Calculated properties

| formula | space group | functional | result |
|---|---|---|---|
| C15H17NO2 | P-1, No. 2 | r²SCAN+rVV10 | average Bader volume of C 9.7 Å³; average Bader volume of H 6.1 Å³; average Bader volume of O 16.2 Å³; average Bader volume of N 10.6 Å³ |
| HfTaNiSi2 | C2/m, No. 12 | r²SCAN | reflectance at 450 nm 47 %; reflectance at 550 nm 48 %; reflectance at 633 nm 50 %; reflectance at 650 nm 51 % |